Computed values

formula  symmetry  theory  result
YGdBr₆  C2  r2SCAN+rVV10  electron density of states mass 29 m_e; effective density of conduction states at 300 K 3.9e+21 per cm³; distance to the next conduction band of its spin 0.03 eV; distance to the conduction bottom of the other spin 0.54 eV; hole mass 1.5 m_e; hole mass within layers 3.9 m_e
Ga₂SeS₂  Cc  DFT (r2SCAN)  electron density of states mass 0.26 m_e; effective density of conduction states at 300 K 3.3e+18 per cm³; distance to the next conduction band 0.44 eV; hole mass 1.2 m_e; hole density of states mass 2.1 m_e; effective density of valence states at 300 K 7.8e+19 per cm³
TiSc₃Li₃Se₈  R3̄m  DFT (r2SCAN)  electron density of states mass 2.7 m_e; effective density of conduction states at 300 K 1.1e+20 per cm³; distance to the next conduction band 0.00 eV; hole mass 0.48 m_e; hole density of states mass 1.3 m_e; effective density of valence states at 300 K 3.5e+19 per cm³
HfTlCsF₆  P312  DFT (r2SCAN)  electron density of states mass 1.7 m_e; effective density of conduction states at 300 K 5.8e+19 per cm³; distance to the next conduction band 1.52 eV; hole mass 9.5 m_e; hole density of states mass 12 m_e; effective density of valence states at 300 K 1.1e+21 per cm³
Al₂MgTeO₆  C2/c  DFT (r2SCAN)  electron density of states mass 1.5 m_e; effective density of conduction states at 300 K 4.6e+19 per cm³; distance to the next conduction band 0.75 eV; hole mass 2.9 m_e; hole density of states mass 6.3 m_e; effective density of valence states at 300 K 4e+20 per cm³
VMg₂Y₃S₈  R3̄m  DFT (r2SCAN)  electron density of states mass 2.5 m_e; effective density of conduction states at 300 K 1e+20 per cm³; distance to the next conduction band of its spin 1.00 eV; hole mass 7.7 m_e; hole density of states mass 6.7 m_e; effective density of valence states at 300 K 4.3e+20 per cm³
NaLi2CuBr4  I-42m  r2SCAN+rVV10  electron density of states mass 0.36 m_e; effective density of conduction states at 300 K 5.4e+18 per cm³; distance to the next conduction band 1.28 eV; hole mass 31 m_e; hole density of states mass 33 m_e; effective density of valence states at 300 K 4.9e+21 per cm³
MnLaBaN₄  P2₁/m  DFT (r2SCAN)  electron density of states mass 2.6 m_e; effective density of conduction states at 300 K 1.1e+20 per cm³; distance to the next conduction band 0.44 eV; hole mass 2.8 m_e; hole density of states mass 9.3 m_e; effective density of valence states at 300 K 7.1e+20 per cm³